Calculated properties

Task: estimate the r2SCAN+rVV10 result for Sr2Sn2N (P2_1/m).
Answer: states at the Fermi level 0.31 per eV per atom

Q: What does r2SCAN give for Y2Al2Sn (Cmmm)?
A: The states at the Fermi level is 0.34 per eV per atom.

Q: What does r2SCAN give for TaRhPt2 (Amm2)?
A: The states at the Fermi level is 0.31 per eV per atom.

Task: estimate the r2SCAN result for Zr5Pd3 (Pmmm).
Answer: states at the Fermi level 0.77 per eV per atom

Task: estimate the r2SCAN result for Mg3Ni2Ga3 (Cmcm).
Answer: states at the Fermi level 0.38 per eV per atom

Q: What does r2SCAN give for CaAuIn4 (Cmcm)?
A: The states at the Fermi level is 0.26 per eV per atom.

Q: What does r2SCAN give for Pd6PtCu2 (P4_2/mnm)?
A: The states at the Fermi level is 0.97 per eV per atom.

Q: What does r2SCAN give for La2YZnO (P4/mmm)?
A: The states at the Fermi level is 0.71 per eV per atom.

Task: estimate the r2SCAN result for Zr4ZnGaN2 (P-6m2).
Answer: states at the Fermi level 0.35 per eV per atom

Task: estimate the r2SCAN result for GaHfS (P4/nmm).
Answer: states at the Fermi level 0.36 per eV per atom

Q: What does r2SCAN give for Y4Pt2Zn5 (P2/m)?
A: The states at the Fermi level is 0.62 per eV per atom.

Q: What does r2SCAN give for TiPdAuAl (F-43m)?
A: The states at the Fermi level is 0.56 per eV per atom.

Q: What does r2SCAN give for Ca2Ag4In3 (Cmce)?
A: The states at the Fermi level is 0.39 per eV per atom.

Task: estimate the r2SCAN result for NbRh5Zn2 (I4/mmm).
Answer: states at the Fermi level 0.53 per eV per atom

Q: What does r2SCAN give for Sr3CaNi (P2_1/m)?
A: The states at the Fermi level is 0.71 per eV per atom.

Task: estimate the r2SCAN result for La2MgAl (P4/mmm).
Answer: states at the Fermi level 0.89 per eV per atom

Task: estimate the r2SCAN result for Cr2MnRu (Pmmm).
Answer: states at the Fermi level 0.63 per eV per atom

Task: estimate the r2SCAN result for Ba6MgGa2 (Immm).
Answer: states at the Fermi level 0.72 per eV per atom

Task: estimate the r2SCAN result for Y4Pd3Al (Pmm2).
Answer: states at the Fermi level 0.64 per eV per atom

Task: estimate the r2SCAN+U result for LaNiO3 (Pnma).
Answer: states at the Fermi level 0.13 per eV per atom

Q: What does r2SCAN give for PuNiAs (P6_3/mmc)?
A: The states at the Fermi level is 0.36 per eV per atom.

Q: What does r2SCAN give for HfTi2NiPd3As4 (Pm)?
A: The states at the Fermi level is 0.13 per eV per atom.

Task: estimate the r2SCAN result for AgIn6Ga2 (C2/m).
Answer: states at the Fermi level 0.36 per eV per atom

Q: What does r2SCAN give for Sc2Ni2Zn3 (C2/m)?
A: The states at the Fermi level is 0.51 per eV per atom.